AgLuYO2 (space group I4mm) / MACE-MPA-0 (machine-learned potential) / maximum zone-centre vibrational frequency of the computational cell 547.6 cm^-1 / excess enthalpy over a mechanical mixture of I4/mmm Y2AgO2 and I4/mmm Lu2AgO2 3.219 meV per atom